Simulation summary

Q: What does GGA-PBEsol give for silicon at the arsenic position in SrAs2O6 in P-31m (1 in 6)?
A: The total spin moment ms of the cell is 1 μB and the largest single-site spin moment (m_max) is 0.106 μB.

Q: What does r²SCAN give for a neutral molybdenum interstitial in W3MoS4Te4 in P3m1 (36-atom cell)?
A: The total spin moment ms of the cell is 0.061 μB and the largest single-site spin moment (m_max) is 0.012 μB.

Q: What does r²SCAN give for indium at the zirconium position in scheelite-type zirconium silicate (25% In)?
A: The total spin moment ms of the cell is 1 μB and the largest single-site spin moment (m_max) is 0.085 μB.

Q: What does DFT-LDA give for Sb substituting for Pb (4-fold site) in PbZnSSe in P3m1 (1 in 8) (remark: doubtful: the moment doesn't fit the electron count, so bands are partly filled on this k-mesh)?
A: The total spin moment ms of the cell is 0.502 μB and the largest single-site spin moment (m_max) is 0.086 μB.

Q: What does optB88-vdW give for a neutral nitrogen vacancy (site 8 of 8) in GeSi5N8 in Pm (28-atom cell) (remark: doubtful: the k-mesh, or the interpolation on it, may be too coarse)?
A: The total spin moment ms of the cell is 0.457 μB.

Task: estimate the GGA-PBE result for antimony at the selenium position in Mg2SSe in P3m1 (1 in 9).
Answer: total spin moment ms of the cell 1 μB and largest single-site spin moment (m_max) 0.258 μB

Q: What does PBEsol+D3(BJ) give for a neutral Bi vacancy in Li3Bi in P63/mmc (24-atom cell) (remark: doubtful: the moment doesn't fit the electron count, so bands are partly filled on this k-mesh)?
A: The total spin moment ms of the cell is 0.777 μB and the largest single-site spin moment (m_max) is 0.014 μB.

Q: What does rSCAN give for magnesium at the gallium position in beta-HGaO2 (1 in 8)?
A: The total spin moment ms of the cell is 1 μB and the largest single-site spin moment (m_max) is 0.230 μB.

Q: What does r²SCAN give for arsenic at the sulfur position (12-fold site) in PbCl2-type thorium disulfide (1 in 16) (remark: doubtful)?
A: The total spin moment ms of the cell is 0.112 μB and the largest single-site spin moment (m_max) is 0.040 μB.

Q: What does PBE+D3(BJ) give for barium at the rubidium position in rubidium chloride in R-3m (under +1% of biaxial strain in the (111) plane, 25% Ba) (remark: doubtful)?
A: The total spin moment ms of the cell is 0.280 μB and the largest single-site spin moment (m_max) is 0.042 μB.

Q: What does r²SCAN+rVV10 give for manganese at the chromium position in chromium(II) fluoride in P21/c (under -1.2% of biaxial strain in the (100) plane, 1 in 12)?
A: The total spin moment ms of the cell is 49 μB and the largest single-site spin moment (m_max) is 4.165 μB.

Task: estimate the HSE result for a neutral molybdenum-on-sulfur antisite defect in WMoSTe3 in P3m1 (24-atom cell) (remark: doubtful).
Answer: total spin moment ms of the cell 0.500 μB and largest single-site spin moment (m_max) 0.262 μB

Q: What does DFT-LDA give for O substituting for Cl in CuCl in Pa-3 (1 in 16) (remark: doubtful: the moment doesn't fit the electron count, so bands are partly filled on this k-mesh)?
A: The total spin moment ms of the cell is 0.890 μB and the largest single-site spin moment (m_max) is 0.141 μB.

Task: estimate the PBE+D3(BJ) result for a neutral bromine interstitial in beryllium bromide in Ibam (30-atom cell).
Answer: total spin moment ms of the cell 1 μB and largest single-site spin moment (m_max) 0.340 μB

Task: estimate the DFT-LDA result for a neutral Cu interstitial in AlPO4 in I-4 (under -1.5% of biaxial strain in the (001) plane, 48-atom cell).
Answer: total spin moment ms of the cell 1 μB and largest single-site spin moment (m_max) 0.835 μB

Q: What does GGA-PBEsol give for iodine at the tellurium position in a sheet of HfSeTe (14.3% I) (remark: doubtful)?
A: The total spin moment ms of the cell is 0.016 μB and the largest single-site spin moment (m_max) is 0.001 μB.

Task: estimate the GGA-PBEsol result for Ta substituting for Mo in Sr2ZnMoO6 in I4/m (1 in 4) (remark: doubtful).
Answer: total spin moment ms of the cell 0.917 μB

Q: What does GGA-PBE give for a neutral nitrogen vacancy (next to 4 Al) in GaAl2N3 (gallium aluminum nitride) in Cmc21 (24-atom cell) (remark: doubtful)?
A: The total spin moment ms of the cell is 0.466 μB and the largest single-site spin moment (m_max) is 0.028 μB.

Q: What does r²SCAN give for a neutral zirconium vacancy (site 1 of 2) in Ba4Zr3SnO12 (barium zirconium tin oxide) in P4/mmm (40-atom cell)?
A: The total spin moment ms of the cell is 4 μB and the largest single-site spin moment (m_max) is 0.509 μB.

Task: estimate the PBE+D3(BJ) result for a neutral bismuth vacancy (site 1 of 3) in tsumoite (bismuth monotelluride) (36-atom cell) (remark: doubtful: the moment doesn't fit the electron count, so bands are partly filled on this k-mesh).
Answer: total spin moment ms of the cell 1.429 μB and largest single-site spin moment (m_max) 0.150 μB

Task: estimate the r²SCAN result for Fe substituting for Si (site 1 of 2) in LuSi2NbO8 in I-4m2 (1 in 6) (remark: doubtful).
Answer: total spin moment ms of the cell 2 μB

Q: What does GGA-PBE give for a neutral Ti vacancy in ZrTiO4 in Pmc21 (24-atom cell)?
A: The total spin moment ms of the cell is 2 μB and the largest single-site spin moment (m_max) is 0.828 μB.

Q: What does GGA-PBEsol give for a neutral boron vacancy in CsBe2BO3F2 in R32 (36-atom cell)?
A: The total spin moment ms of the cell is 3 μB and the largest single-site spin moment (m_max) is 0.651 μB.

Task: estimate the AM05 result for a neutral tin vacancy (site 2 of 2) in Sn2GeSi3N8 in Pm (28-atom cell).
Answer: total spin moment ms of the cell 3.999 μB and largest single-site spin moment (m_max) 0.569 μB